Calculated properties

* TiAl3-type InPd3, +2.25% strain along the [110] axis, no transverse cell relaxation: PET-OMat-S (machine-learned potential) min. optical phonon freq. at Γ (imag. as negative) 114.9 cm⁻¹
* VAgBaNaSe4 (I-4): PET-OMat-S (machine-learned potential) min. optical phonon freq. at Γ (imag. as negative) 30.10 cm⁻¹
* PdCs2F6 (P-3m1), under an applied pressure of 5 GPa: r2SCAN min. optical phonon freq. at Γ (imag. as negative) 81.05 cm⁻¹, ε∞ (isotropic average) 2.822, directionally averaged long-wavelength refractive index 1.680, signed birefringence (nε − nω) -0.030
* HfCd2O4 (C2/m): PBEsol min. optical phonon freq. at Γ (imag. as negative) 52.49 cm⁻¹, ε∞ (isotropic average) 5.148, directionally averaged long-wavelength refractive index 2.269
* orthorhombic tridymite (SiO2) (C2221), +1% (001) biaxial strain: PBEsol min. optical phonon freq. at Γ (imag. as negative) 43.09 cm⁻¹
* Ga4CdP4Te (R3m): PET-OMat-S+D3(BJ) (machine-learned potential) min. optical phonon freq. at Γ (imag. as negative) 20.61 cm⁻¹
* ZnCs2GeTe4 (I-42m), keeping the Cs2ZnSnTe4 lattice: PET-OMat-S (machine-learned potential) min. optical phonon freq. at Γ (imag. as negative) 29.09 cm⁻¹
* Cd4STe3 (Amm2): r2SCAN min. optical phonon freq. at Γ (imag. as negative) 27.70 cm⁻¹, orientation-averaged phonon thermal conductivity at 300 K 3.880 W/(m·K), directionally averaged lattice thermal conductivity at 300 K without isotope scattering 3.932 W/(m·K)
* In7P3AsSb3 (R3m): PET-MAD-S 1.6+D3(BJ) (machine-learned potential) (remark: metallic, and in good metals electrons carry most of the heat; the lattice part leaves out scattering by electrons, so may be too high) min. optical phonon freq. at Γ (imag. as negative) 22.93 cm⁻¹, orientation-averaged phonon thermal conductivity at 300 K 8.642 W/(m·K), κph(300 K) perpendicular to the c axis 9.529 W/(m·K), κL,c(300 K) 6.867 W/(m·K), directionally averaged lattice thermal conductivity at 300 K without isotope scattering 8.670 W/(m·K)
* Ga2In3P3As2 (Imm2): r2SCAN min. optical phonon freq. at Γ (imag. as negative) 51.61 cm⁻¹
* hexagonal Al2SrO4 (P6322): HSE06 min. optical phonon freq. at Γ (imag. as negative) -110.7 cm⁻¹
* AlGaSc3N5 (I4mm): r2SCAN min. optical phonon freq. at Γ (imag. as negative) 57.45 cm⁻¹
* beta-WO3 (Pbcn), +0.5% strain applied along the [100] axis: HSE06 min. optical phonon freq. at Γ (imag. as negative) 37.87 cm⁻¹
* ZnAuBa4 (P4/mmm): PBEsol min. optical phonon freq. at Γ (imag. as negative) 21.49 cm⁻¹
* AgIn2Ga (Cm): PBEsol min. optical phonon freq. at Γ (imag. as negative) 42.95 cm⁻¹
* BiIn2Pt4Ti4Sb (I-4), +4.5% strain along the [110] axis, no transverse cell relaxation: PBEsol min. optical phonon freq. at Γ (imag. as negative) 64.82 cm⁻¹
* Zn2CdMgTe4 (P3m1): PBEsol min. optical phonon freq. at Γ (imag. as negative) 26.19 cm⁻¹
* GaCuMg4 (I422), +3% (100) biaxial strain: PET-MAD-S 1.6 (machine-learned potential) min. optical phonon freq. at Γ (imag. as negative) 103.4 cm⁻¹
* YLa2Mg (P4mm), -1.6% (001) biaxial strain: r2SCAN min. optical phonon freq. at Γ (imag. as negative) 63.78 cm⁻¹
* CdNi2Ba (R-3m): r2SCAN min. optical phonon freq. at Γ (imag. as negative) 47.68 cm⁻¹
* KScTe2 (P-421m): AM05 min. optical phonon freq. at Γ (imag. as negative) -91.12 cm⁻¹
* GaNiPtSc (P-6m2): HSE06 min. optical phonon freq. at Γ (imag. as negative) 69.38 cm⁻¹
* HfPdCuIn (F-43m), +1.5% biaxial strain in the (110) plane: SevenNet-l3i5 (machine-learned potential) min. optical phonon freq. at Γ (imag. as negative) 77.82 cm⁻¹
* Ga3AuSc2 (P3m1): PBEsol min. optical phonon freq. at Γ (imag. as negative) 96.12 cm⁻¹
* Ni5Hf (Cmmm), -3% (100) biaxial strain: r2SCAN min. optical phonon freq. at Γ (imag. as negative) 115.1 cm⁻¹
* Ba3NiO4 (R-3c), +1.2% uniaxial strain along [11-20]: MACE-MPA-0+D3(BJ) (machine-learned potential) min. optical phonon freq. at Γ (imag. as negative) 49.43 cm⁻¹
* NbWSSe3 (P3m1), at 8 GPa: rVV10 min. optical phonon freq. at Γ (imag. as negative) 35.53 cm⁻¹
* CSi3 (P-6m2), +2.25% (0001) biaxial strain: HSE06 min. optical phonon freq. at Γ (imag. as negative) 86.89 cm⁻¹
* ZnHgBe2Te4 (Cm): r2SCAN min. optical phonon freq. at Γ (imag. as negative) 27.01 cm⁻¹
* AlBN2 (Pmn21): PBEsol min. optical phonon freq. at Γ (imag. as negative) 278.8 cm⁻¹, orientation-averaged phonon thermal conductivity at 300 K 74.16 W/(m·K), directionally averaged lattice thermal conductivity at 300 K without isotope scattering 75.82 W/(m·K)
* Ir2Hf (Cmmm): PBEsol min. optical phonon freq. at Γ (imag. as negative) 83.62 cm⁻¹
* NiAu2Zn (Pmmm): HSE06 min. optical phonon freq. at Γ (imag. as negative) 68.69 cm⁻¹